compound	system	theory	remark	result
antipolar Pbca-Hf0.5Zr0.5O2 with 12.5% of the host cations replaced by scandium and 3.12% of the oxygen sites left vacant to compensate	clamped to the polar phase's (001) plane at +2% biaxial strain, in its own lowest orientation, one quasi-random Hf14Zr14Sc4O62 cell	r2SCAN	not checked against measurements	film energy relative to the polar orthorhombic phase (Pca2_1) film -13.3 meV per formula unit
magnesium cluster (n = 3) on a bare TaC(100) substrate	lowest form found, unreacted with the surface	PBEsol	the same calculation in r2SCAN+rVV10 missed its lab check	cluster binding energy per atom vs. separated adatoms on the surface (positive = bound) 0.46 eV; E_detach (one atom to an isolated adatom) 0.75 eV; energy per atom relative to the bulk metal 0.04 eV; per-atom atomisation energy of the adsorbed cluster into gas-phase atoms, leaving the clean slab 1.68 eV